| compound | space group | case | theory | result |
|---|---|---|---|---|
| Ba4Se3Te | Pmmm | - | PET-MAD-S 1.6 (machine-learned potential) | lowest optical phonon frequency at Γ (imaginary shown as negative) 49.49 cm-1 |
| AuPd2Sn2 | P-3m1, #164 | - | WC | lowest optical phonon frequency at Γ (imaginary shown as negative) 68.42 cm-1 |
| BeMgS4Zn2 | P3m1, #156 | - | r2SCAN meta-GGA | lowest optical phonon frequency at Γ (imaginary shown as negative) 59.00 cm-1 |
| AlPdRhZn | P4mm, #99 | at p = 3 GPa | HISS | lowest optical phonon frequency at Γ (imaginary shown as negative) 130.9 cm-1 |
| half-Heusler MgPtSb | - | - | DFT (PBEsol) | lowest optical phonon frequency at Γ (imaginary shown as negative) 137.2 cm-1 |
| HfO8Sr6 | Fm-3m, #225 | - | PET-OMAD-S (machine-learned potential) | lowest optical phonon frequency at Γ (imaginary shown as negative) 69.38 cm-1; κl,avg (300 K) 4.431 W/(m·K); directionally averaged lattice thermal conductivity at 300 K without isotope scattering 4.440 W/(m·K) |
| MgSrZn5 | I-4m2, #119 | - | DFT (PBEsol) | lowest optical phonon frequency at Γ (imaginary shown as negative) 64.06 cm-1; e-ph resistivity at 300 K (I ∥ ab) 19.80 μΩ cm; phonon-limited resistivity along the c axis at 300 K 16.75 μΩ cm; electron-phonon coupling constant λ 0.446; electronic MFP λe (T = 300 K) 8.969 nm |
| K3TaS2Se2 | Fmm2 | - | r2SCAN meta-GGA | lowest optical phonon frequency at Γ (imaginary shown as negative) 55.17 cm-1; ε∞ (isotropic average) 3.716; long-wavelength refractive index n∞ averaged over polarisation directions 1.928 |
| BiI2PTe2 | Pm, #6 | - | rVV10 | lowest optical phonon frequency at Γ (imaginary shown as negative) 42.68 cm-1 |
| L12 Co3Ta | - | +1.6% (111) biaxial strain | HSE06 hybrid DFT | lowest optical phonon frequency at Γ (imaginary shown as negative) 166.8 cm-1 |
| MgPd2Pt | P4/mmm, #123 | +1% (001) biaxial strain | optPBE-vdW | lowest optical phonon frequency at Γ (imaginary shown as negative) 113.4 cm-1 |
| SSe3SnZn3 | Pmm2, #25 | - | DFT (PBEsol) | lowest optical phonon frequency at Γ (imaginary shown as negative) 11.34 cm-1 |
| Nb2O6Pb | C2/m, #12 | - | PET-MAD-S 1.6 (machine-learned potential) | lowest optical phonon frequency at Γ (imaginary shown as negative) 52.86 cm-1; κl,avg (300 K) 2.188 W/(m·K); directionally averaged lattice thermal conductivity at 300 K without isotope scattering 2.190 W/(m·K) |
| CdCo2Pt8Zn | I4/mmm, #139 | at p = 15 GPa | DFT (PBEsol) | lowest optical phonon frequency at Γ (imaginary shown as negative) 66.61 cm-1 |
| C2Hf3O | P-3m1, #164 | - | HSE06 hybrid DFT | lowest optical phonon frequency at Γ (imaginary shown as negative) 95.37 cm-1 |
| O9Pb3Sc4 | R-3, #148 | at the lattice parameters of Ba3Sc4O9 | r2SCAN meta-GGA | lowest optical phonon frequency at Γ (imaginary shown as negative) -126.0 cm-1 |
| GeSe | R-3m, #166 | shear strain of +1.2% between the [1-100] and [11-20] directions | rVV10 | lowest optical phonon frequency at Γ (imaginary shown as negative) 52.05 cm-1 |
| C2GeSi11 | R3m, #160 | [0001] axis strained uniaxially by -0.8% | DFT (PBEsol) | lowest optical phonon frequency at Γ (imaginary shown as negative) 56.44 cm-1 |
| titanite-type CaGe2O5 | C2/c | - | DFT (PBEsol) | lowest optical phonon frequency at Γ (imaginary shown as negative) 75.89 cm-1; ε∞ (isotropic average) 3.886; long-wavelength refractive index n∞ averaged over polarisation directions 1.971 |
| HfSe2 | Pnma, #62 | - | HSE06 hybrid DFT | lowest optical phonon frequency at Γ (imaginary shown as negative) 27.07 cm-1 |
| AsCdSbSn | I2_12_12_1, #24 | - | PET-OMAD-S (machine-learned potential) | lowest optical phonon frequency at Γ (imaginary shown as negative) 40.59 cm-1; κl,avg (300 K) 4.088 W/(m·K); directionally averaged lattice thermal conductivity at 300 K without isotope scattering 4.128 W/(m·K) |
| NW2 | P6_3/mmc, #194 | - | WC | lowest optical phonon frequency at Γ (imaginary shown as negative) 45.88 cm-1 |
| Ga3InN3Sb | Pm, #6 | - | PET-OMat-S (machine-learned potential) | lowest optical phonon frequency at Γ (imaginary shown as negative) 63.86 cm-1 |
| In3N8Sc5 | R-3m, #166 | - | PET-MAD-S 1.6 (machine-learned potential) | lowest optical phonon frequency at Γ (imaginary shown as negative) 62.61 cm-1; κl,avg (300 K) 12.10 W/(m·K); κL (⊥ c, 300 K) 13.44 W/(m·K); κL along the c axis at 300 K 9.423 W/(m·K); directionally averaged lattice thermal conductivity at 300 K without isotope scattering 12.11 W/(m·K) |
| Ti2Cu3 | C2/m | - | r2SCAN meta-GGA | lowest optical phonon frequency at Γ (imaginary shown as negative) 134.8 cm-1 |
| Al2BiSbTe4 | P2/m, #10 | at p = 2 GPa | r2SCAN meta-GGA | lowest optical phonon frequency at Γ (imaginary shown as negative) -27.42 cm-1 |
| Mn3Pb | P6_3/mmc, #194 | - | HSE06 hybrid DFT | lowest optical phonon frequency at Γ (imaginary shown as negative) 66.23 cm-1 |
| O9SnSr3Ti2 | P-3m1, #164 | - | DFT (PBEsol) | lowest optical phonon frequency at Γ (imaginary shown as negative) -27.35 cm-1; ε∞ (isotropic average) 5.342; long-wavelength refractive index n∞ averaged over polarisation directions 2.311; optical birefringence (extraordinary minus ordinary) -0.026 |
| Hg3Se2Te2Zn | R3m, #160 | - | r2SCAN meta-GGA | lowest optical phonon frequency at Γ (imaginary shown as negative) 15.82 cm-1 |
| PdSe2 | P2_1/c, #14 | at p = 3 GPa | DFT (PBEsol) | lowest optical phonon frequency at Γ (imaginary shown as negative) 53.15 cm-1 |
| Al4As4GaN | I-4, #82 | - | GFN1-xTB (tight binding) | lowest optical phonon frequency at Γ (imaginary shown as negative) 84.82 cm-1 |
| Fe2Si | P-3m1, #164 | biaxially strained by +1% in the (0001) plane, cell otherwise fixed | DFT (PBEsol) | lowest optical phonon frequency at Γ (imaginary shown as negative) 214.7 cm-1 |